Computed values

1. CdSnGe2O7 [C2], -2.4% (001) biaxial strain: r2SCAN+rVV10 CBM effective mass 0.27 mₑ
2. CdHg5Te6 [C2], +2% biaxial strain in the (001) plane: PBE CBM effective mass 0.38 mₑ